DFT results

According to optB88-vdW on rev-vdW-DF2 geometries, an ordered monolayer of the carboxylic acid C7H5F9O2 (R-COOH → RCOO* + ½ H2, R = 1H,1H,2H,2H-perfluorohexyl) on bare Cu(100) (3.16 molecules per nm², 1 per cell) (remark: not checked against measurements) has a reaction energy per molecule relative to the uncoated surface and gas-phase molecules (negative = favorable) of -1.64 eV.
According to optB88-vdW on rev-vdW-DF2 geometries, an ordered monolayer of the phosphonic acid C18H39O3P (R-PO(OH)2 → RPO3H* + H*, R = octadecyl, H* on a surface anion) on unfunctionalized GaN(10-10) (2.43 molecules per nm², 2 per cell) (remark: not checked against measurements; protons moved, so the layer isn't quite the equation's product) has a reaction energy per molecule relative to the uncoated surface and gas-phase molecules (negative = favorable) of -7.16 eV.
At the rev-vdW-DF2 level, an ordered monolayer of the alkyne C12H5F17 (R-C≡CH → RCC* + ½ H2, R = 1H,1H,2H,2H-perfluorodecyl) on (110) face of bare tantalum (3.26 molecules per nm², 1 per cell) (remark: not checked against measurements) shows a reaction energy per molecule relative to the uncoated surface and gas-phase molecules (negative = favorable) of -4.65 eV, a monolayer formation energy per unit area from the uncoated surface and the gas (negative if favourable) of -15.2 eV/nm² and a WF of the uncoated surface of 4.95 eV.
According to BEEF-vdW on rev-vdW-DF2 geometries, an ordered monolayer of the phosphonic acid C2H7O3P (R-PO(OH)2 → RPO3H* + H*, R = ethyl, H* on a surface anion) on unfunctionalized AlN(10-10) (3.24 molecules per nm², 1 per cell) (remark: not checked against measurements; protons moved, so the layer isn't quite the equation's product) has a reaction energy per molecule relative to the uncoated surface and gas-phase molecules (negative = favorable) of -6.37 eV.
At the optB88-vdW on rev-vdW-DF2 geometries level, an ordered monolayer of the thiol C11H25NS (R-SH → RS* + H*, R = 11-aminoundecyl, H* on a surface anion) on adsorbate-free rutile-type TiO$_2$(110) (5.23 molecules per nm², 2 per cell) (remark: not checked against measurements; sensitive to the slab's thickness; not every molecule is bonded to the surface; protons moved, so the layer isn't quite the equation's product) shows a reaction energy per molecule relative to the uncoated surface and gas-phase molecules (negative = favorable) of -2.07 eV.
According to rev-vdW-DF2, an ordered monolayer of the phosphonic acid C10H6F17O3P (R-PO(OH)2 → RPO3* + H2, R = 1H,1H,2H,2H-perfluorodecyl) on bare Au(111) (3.43 molecules per nm², 1 per cell) (remark: not checked against measurements; without the herringbone reconstruction) has a reaction energy per molecule relative to the uncoated surface and gas-phase molecules (negative = favorable) of 0.52 eV, a monolayer formation energy per unit area from the uncoated surface and the gas (negative if favourable) of 1.8 eV/nm² and a WF of the uncoated surface of 5.47 eV.